orthorhombic Nb-Cr-Os-Ru compound Nb6CrOsRu4 [Immm, orthorhombic]
functional: PET-OMat-S (machine-learned potential)
remark: without LO-TO splitting
highest Γ-point phonon frequency: 234 1/cm

orthorhombic Li-Mn-Pt compound Li5MnPt6 [Immm, orthorhombic], ferromagnetic (001) planes stacked antiferromagnetically
functional: DFT (PBEsol)
electronic DOS in a window of about ±0.4 eV centered on the Fermi energy: 0.514 states/eV per atom
highest spin moment of any atom: 3.427 μ_B

orthorhombic Eu2STe [Pmc21, orthorhombic]
functional: SevenNet-l3i5 (machine-learned potential)
average volume per atom: 33.1 Å³ per atom

triclinic barium strontium vanadium oxide (Ba3Sr2V5O14) [P1, triclinic]
functional: PBE+U
a-axis lattice constant: 5.800 Å
length of lattice vector b: 5.808 Å
c-axis lattice parameter: 11.95 Å

hexagonal Hf4InC2Sb [P-6m2, hexagonal], at a pressure of 7.5 GPa
functional: r2SCAN meta-GGA
a-axis lattice constant: 3.301 Å
c-axis lattice parameter: 14.08 Å
ρ_calc: 12.18 g/cm^3
mean distance to the closest neighbouring atom: 2.440 Å
shortest Sb–neighbor distance in the first coordination shell: 2.939 Å
maximum first-shell bond length around antimony: 3.301 Å

cubic Pd-Fe compound PdFe [Pm-3m, cubic], fixed CoFe cell
functional: optB86b-vdW
electronic DOS in a window of about ±0.2 eV centered on the Fermi energy: 1.334 states/eV per atom
Fermi-surface average of v_F: 3.095 10⁵ m/s
spin polarisation in the vicinity of the Fermi level: -75.22 %
highest spin moment of any atom: 2.726 μ_B
measured: unstrained PdFe (CuAuI type, P4/mmm): ordered moment = 2.85 μB (for Fe)

hexagonal zirconium cobalt silicide (Zr2CoSi3) [P63/mmc, hexagonal]
functional: r2SCAN meta-GGA
average volume per atom: 14.4 Å³ per atom

orthorhombic Cu-Ag compound Cu3Ag [Pmmn, orthorhombic], fixed Cu3In cell
functional: HSE06 hybrid DFT
calculated band gap E_g: 0.00 eV